Relaxed structures from a DFT study of SiCl4 adsorbed on Si-terminated CoSi2(111) precovered with 6.3 CH2CHCH2 per nm²

They can include metastable forms and reference structures, such as a clean host or a free molecule. Learned potentials proposed many of the starting structures, and made any amorphous part.

A slab (C21Cl4Co36H35Si73), relaxed in rev-vdW-DF2 with the first 54 atoms held:
169
Lattice="11.3475 0 0 -5.6737 9.8272 0 0 0 32.5" pbc="T T F"
Si 0 2.184 6
Si 3.783 2.184 6
Si 7.565 2.184 6
Si -1.891 5.46 6
Si 1.891 5.46 6
Si 5.674 5.46 6
Si -3.782 8.735 6
Si 0 8.735 6
Si 3.783 8.735 6
Co 1.891 1.092 6.772
Co 5.674 1.092 6.772
Co 9.456 1.092 6.772
Co 0 4.368 6.772
Co 3.783 4.368 6.772
Co 7.565 4.368 6.772
Co -1.891 7.643 6.772
Co 1.891 7.643 6.772
Co 5.674 7.643 6.772
Si 0 0 7.544
Si 3.783 0 7.544
Si 7.565 0 7.544
Si -1.891 3.276 7.544
Si 1.891 3.276 7.544
Si 5.674 3.276 7.544
Si -3.783 6.552 7.544
Si 0 6.552 7.544
Si 3.783 6.552 7.544
Si 1.891 1.092 9.088
Si 5.674 1.092 9.088
Si 9.456 1.092 9.088
Si 0 4.368 9.088
Si 3.783 4.368 9.088
Si 7.565 4.368 9.088
Si -1.891 7.643 9.088
Si 1.891 7.643 9.088
Si 5.674 7.643 9.088
Co 0 0 9.861
Co 3.783 0 9.861
Co 7.565 0 9.861
Co -1.891 3.276 9.861
Co 1.891 3.276 9.861
Co 5.674 3.276 9.861
Co -3.783 6.552 9.861
Co 0 6.552 9.861
Co 3.783 6.552 9.861
Si 0 2.184 10.633
Si 3.783 2.184 10.633
Si 7.565 2.184 10.633
Si -1.891 5.46 10.633
Si 1.891 5.46 10.633
Si 5.674 5.46 10.633
Si -3.782 8.735 10.633
Si 0 8.735 10.633
Si 3.783 8.735 10.633
Si 1.866 3.249 12.145
Si 5.661 3.256 12.133
Si 3.788 6.529 12.133
Si -5.656 9.81 12.149
Si -1.928 9.788 12.149
Si 1.898 9.815 12.119
Si -1.885 3.285 12.151
Si -3.755 6.533 12.159
Si -0.041 6.507 12.161
Co -0.032 8.703 12.9
Co 3.739 2.148 13.003
Co 7.534 2.155 12.997
Co 1.86 5.426 12.983
Co 5.658 5.426 13.021
Co 3.762 8.707 12.993
Co -0.02 2.185 13.058
Co -1.9 5.448 13.137
Co -3.781 8.691 13.086
Si 5.652 1.053 13.484
Si 9.442 1.069 13.503
Si 3.764 4.351 13.529
Si 1.864 7.628 13.468
Si 5.657 7.621 13.534
Si 1.871 1.065 13.581
Si 7.555 4.339 13.553
Si 0.014 4.381 13.66
Si -1.841 7.659 13.705
Si 4.503 2.568 15.216
Si 0.542 9.041 15.194
Si 8.237 2.497 15.261
Si 0.717 2.589 15.316
Si 2.565 5.837 15.257
Si 6.355 5.811 15.304
Si 4.465 9.111 15.293
Si -1.243 5.834 15.442
Si -3.118 9.099 15.396
Co 2.551 8.073 15.522
Co 6.367 1.413 15.566
Co 10.19 1.47 15.551
Co 4.47 4.755 15.628
Co 6.341 8.004 15.617
Co 2.626 1.487 15.652
Co 8.239 4.678 15.665
Co 0.699 4.784 15.933
Co -1.269 8 16.051
Si 0.69 0.406 16.646
Si 8.233 0.376 16.61
Si 4.512 0.473 16.616
Si -1.277 3.562 16.594
Si 2.675 3.629 16.609
Si 6.327 3.61 16.627
Si 4.429 6.94 16.608
Si 0.791 7.004 16.597
Si -3.215 6.852 16.698
C 0.655 4.394 18.047
C -0.885 8.252 18.125
C -0.484 3.434 18.318
C 0.507 7.685 18.341
H 9.764 0.258 18.424
H -0.121 2.405 18.39
C 2.051 3.899 18.386
H 6.686 6.134 18.435
H 2.903 6.618 18.414
C -1.037 9.733 18.425
C 8.762 0.715 18.47
H 8.947 1.802 18.458
C 6.325 3.269 18.519
H 0.427 5.357 18.501
C -3.659 6.587 18.547
C 3.899 7.096 18.467
H 1.242 8.489 18.463
C -4.817 9.775 18.546
H 4.272 2.433 18.628
H 6.971 2.379 18.569
H -1.626 7.642 18.641
H 3.707 8.164 18.627
H 5.907 8.865 18.592
H -3.774 9.424 18.554
H -2.53 4.748 18.865
H 2.666 4.662 18.881
H 3.713 0.137 18.974
H 5.486 0.337 18.977
H 2.049 2.992 19.008
H 6.854 4.06 19.07
H -3.826 7.535 19.074
C 5.043 2.945 19.212
H -1.036 3.662 19.241
H 0.577 7.029 19.222
C -2.804 5.684 19.354
H 4.849 5.453 19.577
C 4.643 6.525 19.62
C 8.134 0.351 19.774
C 0.607 0.752 19.777
H -0.431 1.025 19.993
H 2.279 9.118 19.977
C 4.798 3.204 20.502
H 2.589 0.822 20.568
H 8.056 2.297 20.638
C -2.378 5.919 20.601
C 1.534 1.084 20.686
C 5.008 7.207 20.712
C 7.875 1.225 20.757
H 4.808 8.277 20.825
H 3.85 2.932 20.97
H 5.535 3.71 21.133
H -1.759 5.195 21.137
H -2.634 6.841 21.129
Cl 1.437 5.441 21.496
H 5.529 6.715 21.536
H 1.263 1.63 21.592
H 7.469 0.896 21.714
Cl -0.075 8.398 21.865
Si 0.937 6.908 22.819
Cl 2.627 7.68 23.648
Cl -0.251 6.117 24.272

A slab (C21Cl4Co36H35Si73), relaxed in rev-vdW-DF2 with the first 54 atoms held:
169
Lattice="11.3475 0 0 -5.6737 9.8272 0 0 0 32.5" pbc="T T F"
Si 0 2.184 6
Si 3.783 2.184 6
Si 7.565 2.184 6
Si -1.891 5.46 6
Si 1.891 5.46 6
Si 5.674 5.46 6
Si -3.782 8.735 6
Si 0 8.735 6
Si 3.783 8.735 6
Co 1.891 1.092 6.772
Co 5.674 1.092 6.772
Co 9.456 1.092 6.772
Co 0 4.368 6.772
Co 3.783 4.368 6.772
Co 7.565 4.368 6.772
Co -1.891 7.643 6.772
Co 1.891 7.643 6.772
Co 5.674 7.643 6.772
Si 0 0 7.544
Si 3.783 0 7.544
Si 7.565 0 7.544
Si -1.891 3.276 7.544
Si 1.891 3.276 7.544
Si 5.674 3.276 7.544
Si -3.783 6.552 7.544
Si 0 6.552 7.544
Si 3.783 6.552 7.544
Si 1.891 1.092 9.088
Si 5.674 1.092 9.088
Si 9.456 1.092 9.088
Si 0 4.368 9.088
Si 3.783 4.368 9.088
Si 7.565 4.368 9.088
Si -1.891 7.643 9.088
Si 1.891 7.643 9.088
Si 5.674 7.643 9.088
Co 0 0 9.861
Co 3.783 0 9.861
Co 7.565 0 9.861
Co -1.891 3.276 9.861
Co 1.891 3.276 9.861
Co 5.674 3.276 9.861
Co -3.783 6.552 9.861
Co 0 6.552 9.861
Co 3.783 6.552 9.861
Si 0 2.184 10.633
Si 3.783 2.184 10.633
Si 7.565 2.184 10.633
Si -1.891 5.46 10.633
Si 1.891 5.46 10.633
Si 5.674 5.46 10.633
Si -3.782 8.735 10.633
Si 0 8.735 10.633
Si 3.783 8.735 10.633
Si 1.866 3.248 12.145
Si 5.66 3.256 12.133
Si 3.787 6.528 12.133
Si -5.657 9.81 12.149
Si -1.929 9.787 12.15
Si 1.897 9.814 12.119
Si -1.885 3.284 12.151
Si -3.755 6.532 12.159
Si -0.042 6.506 12.161
Co -0.033 8.702 12.899
Co 3.739 2.147 13.003
Co 7.533 2.154 12.997
Co 1.86 5.425 12.982
Co 5.657 5.425 13.021
Co 3.762 8.706 12.993
Co -0.02 2.184 13.058
Co -1.9 5.447 13.137
Co -3.781 8.69 13.086
Si 5.652 1.052 13.484
Si 9.442 1.068 13.503
Si 3.763 4.35 13.529
Si 1.863 7.627 13.468
Si 5.657 7.62 13.534
Si 1.87 1.064 13.582
Si 7.554 4.338 13.554
Si 0.014 4.38 13.661
Si -1.84 7.658 13.706
Si 4.502 2.566 15.216
Si 0.539 9.038 15.194
Si 8.234 2.495 15.261
Si 0.715 2.588 15.317
Si 2.562 5.834 15.257
Si 6.353 5.809 15.304
Si 4.463 9.108 15.293
Si -1.245 5.832 15.443
Si -3.119 9.097 15.398
Co 2.549 8.072 15.522
Co 6.365 1.41 15.567
Co 10.188 1.468 15.552
Co 4.468 4.753 15.628
Co 6.34 8.002 15.617
Co 2.624 1.486 15.653
Co 8.237 4.675 15.665
Co 0.696 4.782 15.935
Co -1.271 7.997 16.054
Si 0.688 0.404 16.646
Si 8.231 0.374 16.61
Si 4.51 0.471 16.617
Si -1.279 3.559 16.595
Si 2.673 3.628 16.611
Si 6.324 3.608 16.628
Si 4.427 6.938 16.607
Si 0.789 7.002 16.597
Si -3.218 6.849 16.699
C 0.651 4.392 18.049
C -0.888 8.246 18.127
C -0.487 3.431 18.319
C 0.506 7.683 18.342
H 9.762 0.258 18.424
H -0.123 2.401 18.39
C 2.048 3.898 18.387
H 6.681 6.129 18.433
H 2.899 6.621 18.413
C -1.042 9.727 18.427
C 8.759 0.712 18.471
H 8.94 1.799 18.461
C 6.322 3.265 18.52
H 0.422 5.355 18.503
C -3.664 6.583 18.547
C 3.898 7.094 18.466
H 1.239 8.49 18.462
C -4.821 9.772 18.547
H 4.269 2.429 18.628
H 6.967 2.373 18.568
H -1.627 7.635 18.644
H 3.711 8.162 18.628
H 5.902 8.862 18.592
H -3.778 9.419 18.554
H -2.529 4.746 18.863
H 2.662 4.662 18.882
H 3.707 0.132 18.972
H 5.479 0.333 18.981
H 2.047 2.992 19.01
H 6.853 4.054 19.072
H -3.833 7.529 19.075
C 5.04 2.94 19.213
H -1.04 3.658 19.242
H 0.579 7.028 19.223
C -2.811 5.678 19.356
H 4.839 5.442 19.571
C 4.639 6.516 19.617
C 8.132 0.344 19.775
C 0.605 0.748 19.778
H -0.432 1.023 19.994
H 2.283 9.109 19.976
C 4.795 3.198 20.502
H 2.587 0.813 20.569
H 8.04 2.288 20.641
C -2.396 5.908 20.607
C 1.532 1.078 20.687
C 5.009 7.193 20.71
C 7.866 1.214 20.758
H 4.815 8.263 20.827
H 3.847 2.926 20.97
H 5.532 3.703 21.134
H -1.777 5.184 21.144
H -2.661 6.826 21.139
Cl 1.423 5.457 21.5
H 5.528 6.696 21.533
H 1.262 1.623 21.593
H 7.46 0.882 21.714
Cl -0.118 8.401 21.858
Si 0.939 6.942 22.81
Cl 2.639 7.751 23.58
Cl -0.198 6.16 24.309

A slab (C21Cl4Co36H35Si73), relaxed in rev-vdW-DF2 with the first 54 atoms held:
169
Lattice="11.3475 0 0 -5.6737 9.8272 0 0 0 32.5" pbc="T T F"
Si 0 2.184 6
Si 3.783 2.184 6
Si 7.565 2.184 6
Si -1.891 5.46 6
Si 1.891 5.46 6
Si 5.674 5.46 6
Si -3.782 8.735 6
Si 0 8.735 6
Si 3.783 8.735 6
Co 1.891 1.092 6.772
Co 5.674 1.092 6.772
Co 9.456 1.092 6.772
Co 0 4.368 6.772
Co 3.783 4.368 6.772
Co 7.565 4.368 6.772
Co -1.891 7.643 6.772
Co 1.891 7.643 6.772
Co 5.674 7.643 6.772
Si 0 0 7.544
Si 3.783 0 7.544
Si 7.565 0 7.544
Si -1.891 3.276 7.544
Si 1.891 3.276 7.544
Si 5.674 3.276 7.544
Si -3.783 6.552 7.544
Si 0 6.552 7.544
Si 3.783 6.552 7.544
Si 1.891 1.092 9.088
Si 5.674 1.092 9.088
Si 9.456 1.092 9.088
Si 0 4.368 9.088
Si 3.783 4.368 9.088
Si 7.565 4.368 9.088
Si -1.891 7.643 9.088
Si 1.891 7.643 9.088
Si 5.674 7.643 9.088
Co 0 0 9.861
Co 3.783 0 9.861
Co 7.565 0 9.861
Co -1.891 3.276 9.861
Co 1.891 3.276 9.861
Co 5.674 3.276 9.861
Co -3.783 6.552 9.861
Co 0 6.552 9.861
Co 3.783 6.552 9.861
Si 0 2.184 10.633
Si 3.783 2.184 10.633
Si 7.565 2.184 10.633
Si -1.891 5.46 10.633
Si 1.891 5.46 10.633
Si 5.674 5.46 10.633
Si -3.782 8.735 10.633
Si 0 8.735 10.633
Si 3.783 8.735 10.633
Si 1.866 3.249 12.145
Si 5.661 3.256 12.133
Si 3.787 6.528 12.133
Si -5.657 9.81 12.149
Si -1.928 9.787 12.149
Si 1.898 9.814 12.119
Si -1.885 3.284 12.151
Si -3.755 6.532 12.159
Si -0.042 6.506 12.161
Co -0.033 8.702 12.9
Co 3.739 2.147 13.003
Co 7.534 2.154 12.997
Co 1.86 5.425 12.982
Co 5.657 5.425 13.021
Co 3.762 8.706 12.993
Co -0.02 2.184 13.058
Co -1.9 5.447 13.137
Co -3.781 8.69 13.086
Si 5.652 1.052 13.484
Si 9.442 1.068 13.503
Si 3.764 4.351 13.528
Si 1.863 7.627 13.468
Si 5.657 7.62 13.534
Si 1.87 1.064 13.581
Si 7.554 4.338 13.554
Si 0.014 4.38 13.661
Si -1.841 7.658 13.706
Si 4.502 2.567 15.216
Si 0.54 9.039 15.194
Si 8.235 2.496 15.261
Si 0.715 2.588 15.316
Si 2.564 5.835 15.257
Si 6.354 5.809 15.304
Si 4.463 9.109 15.293
Si -1.244 5.832 15.442
Si -3.119 9.097 15.397
Co 2.549 8.072 15.522
Co 6.366 1.411 15.567
Co 10.189 1.469 15.552
Co 4.469 4.754 15.627
Co 6.34 8.003 15.617
Co 2.625 1.485 15.652
Co 8.238 4.676 15.665
Co 0.697 4.782 15.934
Co -1.27 7.998 16.053
Si 0.689 0.405 16.646
Si 8.232 0.375 16.61
Si 4.511 0.471 16.616
Si -1.278 3.56 16.595
Si 2.674 3.627 16.608
Si 6.325 3.608 16.627
Si 4.428 6.938 16.607
Si 0.789 7.002 16.597
Si -3.217 6.849 16.699
C 0.654 4.391 18.047
C -0.887 8.248 18.126
C -0.486 3.433 18.318
C 0.506 7.683 18.342
H 9.762 0.256 18.425
H -0.123 2.403 18.391
C 2.05 3.895 18.384
H 6.683 6.132 18.435
H 2.9 6.616 18.413
C -1.04 9.729 18.426
C 8.759 0.712 18.471
H 8.943 1.799 18.46
C 6.323 3.267 18.519
H 0.428 5.355 18.501
C -3.661 6.585 18.548
C 3.897 7.093 18.466
H 1.241 8.487 18.464
C -4.82 9.773 18.547
H 4.271 2.43 18.628
H 6.97 2.377 18.569
H -1.627 7.638 18.642
H 3.705 8.161 18.628
H 5.904 8.863 18.592
H -3.777 9.421 18.554
H -2.535 4.744 18.868
H 2.666 4.658 18.88
H 3.71 0.134 18.973
H 5.482 0.334 18.98
H 2.049 2.988 19.006
H 6.852 4.058 19.07
H -3.827 7.533 19.075
C 5.041 2.942 19.212
H -1.038 3.662 19.241
H 0.576 7.026 19.223
C -2.807 5.681 19.356
H 4.845 5.447 19.575
C 4.64 6.52 19.618
C 8.131 0.346 19.775
C 0.605 0.749 19.778
H -0.433 1.023 19.994
H 2.279 9.113 19.977
C 4.796 3.2 20.502
H 2.586 0.817 20.569
H 8.045 2.291 20.64
C -2.378 5.918 20.602
C 1.532 1.08 20.687
C 5.006 7.2 20.711
C 7.868 1.218 20.758
H 4.806 8.27 20.826
H 3.848 2.928 20.97
H 5.532 3.707 21.133
H -1.76 5.194 21.138
H -2.632 6.842 21.128
Cl 1.441 5.387 21.487
H 5.526 6.707 21.535
H 1.261 1.626 21.593
H 7.46 0.888 21.714
Cl -0.041 8.352 21.895
Si 0.965 6.845 22.828
Cl 2.668 7.593 23.652
Cl -0.218 6.049 24.283

A slab (C21Cl4Co36H35Si73), relaxed in rev-vdW-DF2 with the first 54 atoms held:
169
Lattice="11.3475 0 0 -5.6737 9.8272 0 0 0 32.5" pbc="T T F"
Si 0 2.184 6
Si 3.783 2.184 6
Si 7.565 2.184 6
Si -1.891 5.46 6
Si 1.891 5.46 6
Si 5.674 5.46 6
Si -3.782 8.735 6
Si 0 8.735 6
Si 3.783 8.735 6
Co 1.891 1.092 6.772
Co 5.674 1.092 6.772
Co 9.456 1.092 6.772
Co 0 4.368 6.772
Co 3.783 4.368 6.772
Co 7.565 4.368 6.772
Co -1.891 7.643 6.772
Co 1.891 7.643 6.772
Co 5.674 7.643 6.772
Si 0 0 7.544
Si 3.783 0 7.544
Si 7.565 0 7.544
Si -1.891 3.276 7.544
Si 1.891 3.276 7.544
Si 5.674 3.276 7.544
Si -3.783 6.552 7.544
Si 0 6.552 7.544
Si 3.783 6.552 7.544
Si 1.891 1.092 9.088
Si 5.674 1.092 9.088
Si 9.456 1.092 9.088
Si 0 4.368 9.088
Si 3.783 4.368 9.088
Si 7.565 4.368 9.088
Si -1.891 7.643 9.088
Si 1.891 7.643 9.088
Si 5.674 7.643 9.088
Co 0 0 9.861
Co 3.783 0 9.861
Co 7.565 0 9.861
Co -1.891 3.276 9.861
Co 1.891 3.276 9.861
Co 5.674 3.276 9.861
Co -3.783 6.552 9.861
Co 0 6.552 9.861
Co 3.783 6.552 9.861
Si 0 2.184 10.633
Si 3.783 2.184 10.633
Si 7.565 2.184 10.633
Si -1.891 5.46 10.633
Si 1.891 5.46 10.633
Si 5.674 5.46 10.633
Si -3.782 8.735 10.633
Si 0 8.735 10.633
Si 3.783 8.735 10.633
Si 1.866 3.249 12.145
Si 5.661 3.256 12.133
Si 3.787 6.528 12.133
Si -5.656 9.81 12.149
Si -1.928 9.788 12.149
Si 1.898 9.814 12.119
Si -1.885 3.284 12.151
Si -3.755 6.532 12.159
Si -0.041 6.506 12.161
Co -0.032 8.703 12.9
Co 3.739 2.147 13.003
Co 7.534 2.154 12.997
Co 1.86 5.425 12.982
Co 5.657 5.425 13.021
Co 3.762 8.706 12.993
Co -0.02 2.184 13.058
Co -1.9 5.447 13.137
Co -3.781 8.69 13.086
Si 5.652 1.053 13.484
Si 9.442 1.068 13.503
Si 3.764 4.351 13.528
Si 1.863 7.627 13.468
Si 5.657 7.62 13.534
Si 1.87 1.064 13.581
Si 7.554 4.338 13.554
Si 0.014 4.38 13.661
Si -1.84 7.658 13.706
Si 4.503 2.567 15.216
Si 0.541 9.039 15.194
Si 8.236 2.496 15.261
Si 0.716 2.588 15.316
Si 2.564 5.835 15.257
Si 6.354 5.81 15.304
Si 4.464 9.109 15.293
Si -1.244 5.833 15.442
Si -3.118 9.098 15.397
Co 2.55 8.072 15.522
Co 6.367 1.411 15.567
Co 10.189 1.469 15.552
Co 4.469 4.754 15.628
Co 6.34 8.003 15.617
Co 2.625 1.486 15.652
Co 8.239 4.676 15.665
Co 0.698 4.782 15.934
Co -1.27 7.998 16.052
Si 0.689 0.405 16.646
Si 8.232 0.375 16.61
Si 4.511 0.472 16.616
Si -1.278 3.56 16.595
Si 2.674 3.628 16.609
Si 6.326 3.609 16.627
Si 4.428 6.938 16.607
Si 0.789 7.003 16.597
Si -3.216 6.85 16.698
C 0.654 4.392 18.048
C -0.886 8.249 18.126
C -0.485 3.433 18.318
C 0.507 7.683 18.342
H 9.762 0.256 18.424
H -0.122 2.403 18.39
C 2.05 3.896 18.385
H 6.685 6.132 18.435
H 2.901 6.618 18.413
C -1.039 9.73 18.426
C 8.761 0.713 18.47
H 8.944 1.8 18.46
C 6.324 3.268 18.519
H 0.427 5.355 18.502
C -3.66 6.585 18.548
C 3.898 7.094 18.466
H 1.241 8.488 18.464
C -4.819 9.773 18.547
H 4.271 2.431 18.628
H 6.971 2.377 18.569
H -1.627 7.639 18.642
H 3.708 8.162 18.628
H 5.906 8.863 18.592
H -3.776 9.422 18.554
H -2.531 4.745 18.866
H 2.666 4.659 18.881
H 3.711 0.135 18.973
H 5.484 0.335 18.979
H 2.049 2.989 19.007
H 6.853 4.058 19.07
H -3.826 7.533 19.075
C 5.042 2.943 19.213
H -1.038 3.661 19.241
H 0.576 7.026 19.222
C -2.805 5.681 19.355
H 4.845 5.447 19.574
C 4.641 6.519 19.618
C 8.132 0.347 19.775
C 0.606 0.749 19.778
H -0.432 1.022 19.994
H 2.28 9.113 19.976
C 4.797 3.201 20.502
H 2.587 0.818 20.568
H 8.047 2.292 20.64
C -2.379 5.916 20.602
C 1.533 1.081 20.687
C 5.009 7.199 20.71
C 7.87 1.219 20.757
H 4.811 8.269 20.826
H 3.85 2.929 20.97
H 5.534 3.707 21.133
H -1.759 5.192 21.137
H -2.634 6.839 21.13
Cl 1.445 5.413 21.492
H 5.53 6.705 21.533
H 1.262 1.626 21.593
H 7.463 0.889 21.714
Cl -0.061 8.37 21.882
Si 0.964 6.88 22.822
Cl 2.664 7.651 23.629
Cl -0.203 6.087 24.292

A slab (C21Cl4Co36H35Si73), relaxed in rev-vdW-DF2 with the first 54 atoms held:
169
Lattice="11.3475 0 0 -5.6737 9.8272 0 0 0 32.5" pbc="T T F"
Si 0 2.184 6
Si 3.783 2.184 6
Si 7.565 2.184 6
Si -1.891 5.46 6
Si 1.891 5.46 6
Si 5.674 5.46 6
Si -3.782 8.735 6
Si 0 8.735 6
Si 3.783 8.735 6
Co 1.891 1.092 6.772
Co 5.674 1.092 6.772
Co 9.456 1.092 6.772
Co 0 4.368 6.772
Co 3.783 4.368 6.772
Co 7.565 4.368 6.772
Co -1.891 7.643 6.772
Co 1.891 7.643 6.772
Co 5.674 7.643 6.772
Si 0 0 7.544
Si 3.783 0 7.544
Si 7.565 0 7.544
Si -1.891 3.276 7.544
Si 1.891 3.276 7.544
Si 5.674 3.276 7.544
Si -3.783 6.552 7.544
Si 0 6.552 7.544
Si 3.783 6.552 7.544
Si 1.891 1.092 9.088
Si 5.674 1.092 9.088
Si 9.456 1.092 9.088
Si 0 4.368 9.088
Si 3.783 4.368 9.088
Si 7.565 4.368 9.088
Si -1.891 7.643 9.088
Si 1.891 7.643 9.088
Si 5.674 7.643 9.088
Co 0 0 9.861
Co 3.783 0 9.861
Co 7.565 0 9.861
Co -1.891 3.276 9.861
Co 1.891 3.276 9.861
Co 5.674 3.276 9.861
Co -3.783 6.552 9.861
Co 0 6.552 9.861
Co 3.783 6.552 9.861
Si 0 2.184 10.633
Si 3.783 2.184 10.633
Si 7.565 2.184 10.633
Si -1.891 5.46 10.633
Si 1.891 5.46 10.633
Si 5.674 5.46 10.633
Si -3.782 8.735 10.633
Si 0 8.735 10.633
Si 3.783 8.735 10.633
Si -1.885 3.283 12.15
Si 1.866 3.25 12.145
Si 5.661 3.255 12.132
Si 3.787 6.529 12.133
Si -5.659 9.811 12.148
Si -1.927 9.788 12.148
Si 1.897 9.813 12.12
Si -3.756 6.531 12.158
Si -0.04 6.506 12.16
Co -0.034 8.701 12.906
Co 3.74 2.147 13.002
Co 7.535 2.153 12.997
Co 1.861 5.427 12.984
Co 5.658 5.425 13.02
Co 3.761 8.708 12.995
Co -0.02 2.186 13.059
Co -1.9 5.445 13.134
Co -3.784 8.691 13.08
Si 5.653 1.053 13.484
Si 9.443 1.069 13.507
Si 3.764 4.351 13.528
Si 1.864 7.628 13.473
Si 5.656 7.62 13.533
Si 1.87 1.065 13.575
Si 7.555 4.337 13.551
Si 0.015 4.382 13.661
Si -1.847 7.655 13.696
Si 4.508 2.569 15.213
Si 0.552 9.044 15.196
Si 8.24 2.498 15.262
Si 0.716 2.593 15.315
Si 2.565 5.837 15.261
Si 6.356 5.81 15.298
Si 4.465 9.111 15.296
Si -1.239 5.835 15.437
Si -3.12 9.102 15.387
Co 2.552 8.072 15.53
Co 6.373 1.414 15.566
Co 2.627 1.49 15.64
Co 10.191 1.472 15.558
Co 4.472 4.754 15.626
Co 6.343 8.003 15.614
Co 8.243 4.678 15.661
Co 0.699 4.785 15.938
Co -1.268 8.005 16.031
Si 0.695 0.415 16.637
Si 8.242 0.378 16.622
Si 4.512 0.477 16.601
Si -1.279 3.566 16.601
Si 2.676 3.626 16.605
Si 6.332 3.613 16.625
Si 4.435 6.935 16.605
Si 0.785 7.005 16.604
Si -3.212 6.843 16.69
C 0.66 4.388 18.053
C -0.902 8.269 18.104
C -0.496 3.449 18.328
C 0.48 7.688 18.348
H -0.151 2.414 18.422
C 2.052 3.876 18.383
H 6.7 6.07 18.411
H 2.901 6.62 18.402
C -1.048 9.749 18.41
H 9.772 0.287 18.451
C 8.754 0.706 18.496
H 8.896 1.8 18.511
C 6.335 3.273 18.52
H 0.452 5.355 18.508
C -3.684 6.595 18.538
C 3.902 7.09 18.462
H 1.219 8.486 18.482
H -3.783 9.38 18.516
C -4.811 9.772 18.529
H 4.284 2.438 18.618
H 6.975 2.377 18.562
H -1.657 7.667 18.604
H 3.719 8.16 18.617
H 5.88 8.884 18.573
H 3.699 0.158 18.947
H 2.67 4.627 18.892
H 5.472 0.347 18.969
H 2.044 2.961 18.994
H -3.932 7.553 19.009
H 6.87 4.059 19.072
H -2.533 4.812 19.087
C 5.05 2.949 19.209
H -1.055 3.704 19.239
H 0.521 7.037 19.236
C -2.808 5.808 19.439
H 4.835 5.441 19.576
C 4.634 6.514 19.619
C 8.122 0.278 19.78
C 0.67 0.727 19.784
H -0.344 1.074 20.012
H 2.363 9.03 19.965
C 4.794 3.202 20.496
H 2.649 0.593 20.572
C -2.36 6.228 20.63
C 1.621 0.938 20.704
H 7.817 2.189 20.674
C 4.997 7.192 20.714
C 7.742 1.103 20.765
H 4.806 8.263 20.827
H 3.842 2.925 20.954
H -2.612 7.219 21.018
H 5.522 3.708 21.137
H -1.73 5.595 21.254
H 5.513 6.696 21.539
H 1.396 1.452 21.638
Cl 1.496 5.321 21.581
H 7.334 0.713 21.699
Cl -0.869 3.107 22.405
Si 0.591 4.344 23.117
Cl 1.98 3.235 24.112
Cl -0.247 5.698 24.386
